Calculated properties

Calculations on the reaction Zr* + 4 F* + 3 CH4(g) → Zr vacancy + ZrF(CH3)3(g) + 3 HF(g) at a top Zr atom (originally bonded to 6 F; already out on the surface, 6.4 Å from its lattice site) on fluorinated m-ZrO2(-111) with 18.0 F/nm² (reconstructed surface, 1.33 nm² cell) with HSE06-D3(BJ)//r2SCAN+rVV10 (remark: r2SCAN+rVV10 missed its lab check on which materials etch; the last uptake includes an O atom's return to its site; the surface has many rebuilt forms, and lower ones may exist; the surface is metastable, as it has a lower form) yield a total reaction energy per atom removed of 9.52 eV.

With r2SCAN+rVV10, we obtain for the reaction Mg* + 2 Cl* + SMe2(g) → Mg vacancy + MgCl2(SMe2)(g) at a top Mg atom (originally bonded to 5 Cl) on MgCl2(10-14) slab (lateral cell area of 1.56 nm²) (remark: not checked against measurements) a total reaction energy per atom removed of 2.34 eV.

Calculations on the etch reaction SnF4(s) + 3 H(Me2amd)(g) → SnF(Me2amd)3(g) + 3 HF(g) (Me2amd = N,N'-dimethylacetamidinate) of solid SnF4 in I4/mmm with RPBE//r2SCAN+rVV10 (remark: only r2SCAN+rVV10 has a lab check's verdict) yield a total reaction energy per atom removed of 1.19 eV.

With RPBE//r2SCAN+rVV10, we obtain for the etch reaction CaO(s) + 2 HCl(g) + 2 pyridine(g) → CaCl2(py)2(g) + H2O(g) (py = pyridine) of bulk CaO in Fm-3m (remark: only r2SCAN+rVV10 has a lab check's verdict) a total reaction energy per atom removed of -1.70 eV.

With r2SCAN+rVV10, we obtain for the etch reaction Fe(s) + 2 HCl(g) + NH3(g) → FeCl2(NH3)(g) + H2(g) of bulk Fe in Im-3m a total reaction energy per atom removed of -0.72 eV.

Calculations on the reaction Ca* + 2 F* + TMEDA(g) → Ca vacancy + CaF2(TMEDA)(g) (TMEDA = tetramethylethylenediamine) at a top Ca atom (originally bonded to 7 F) on CaF2(111) (1.52 nm² cell) with rev-vdW-DF2//r2SCAN+rVV10 (remark: not checked against measurements) yield a total reaction energy per atom removed of 4.30 eV.

With rev-vdW-DF2//r2SCAN+rVV10, we obtain for the reaction La* + 3 Cl* + 2 N2H4(g) → La vacancy + LaCl3(N2H4)2(g) at a top La atom (originally bonded to 8 Cl) on LaCl3(10-10) (1.96 nm² cell) (remark: not checked against measurements) a total reaction energy per atom removed of 2.09 eV.

Calculations on the reaction Ga* + 3 HCl(g) + en(g) → Ga vacancy holding 3 H + GaCl3(en)(g) (en = ethylenediamine) at a top Ga atom (originally bonded to 3 O) on clean β-Ga2O3(010) surface (lateral cell area of 1.37 nm²) with ωB97M-V//r2SCAN+rVV10 (remark: not checked against measurements; the surface is metastable, as it has a lower form) yield a total reaction energy per atom removed of -5.53 eV.

With ωB97M-V//r2SCAN+rVV10, we obtain for the reaction Ga* + 3 F* + CH3OH(g) → GaF2(OCH3)(g) + HF(g) at the added Ga atom (originally bonded to 6 F) on GaF3(01-12) with one added GaF3 unit (lateral cell area of 2.01 nm²) (remark: r2SCAN+rVV10 missed its lab check on which materials etch) a total reaction energy per atom removed of 3.01 eV.

With rev-vdW-DF2//r2SCAN+rVV10, we obtain for the reaction Al* + 3 F* + 2 NH3(g) → Al vacancy + AlF(NH2)2(g) + 2 HF(g) at a top Al atom (originally bonded to 3 O and 3 F) on fluorinated α-Al2O3 (0001) surface with an F coverage of 15.3 nm⁻² (lateral cell area of 1.37 nm²) (remark: r2SCAN+rVV10 missed its lab check on which materials etch) a total reaction energy per atom removed of 5.83 eV.

With RPBE//r2SCAN+rVV10, we obtain for the reaction Pb* + 2 F* + HBr(g) → Pb vacancy + PbFBr(g) + HF(g) at a top Pb atom (originally bonded to 7 F) on β-PbF2(111) slab (lateral cell area of 1.35 nm²) (remark: r2SCAN+rVV10 missed its lab check on which materials etch; may include a rearrangement of the surface; the vacancy's form may be peculiar to r2SCAN+rVV10) a total reaction energy per atom removed of 2.39 eV.

With HSE06-D3(BJ)//r2SCAN+rVV10, we obtain for the reaction Cr* + 3 F* + H(Me2amd)(g) → Cr vacancy + CrF2(Me2amd)(g) + HF(g) (Me2amd = N,N'-dimethylacetamidinate) at a top Cr atom (originally bonded to 5 F) on CrF3(01-12) at its fivefold site (lateral cell area of 1.27 nm²) (remark: r2SCAN+rVV10 missed its lab check on which materials etch; includes a rearrangement of the surface) a total reaction energy per atom removed of 5.54 eV.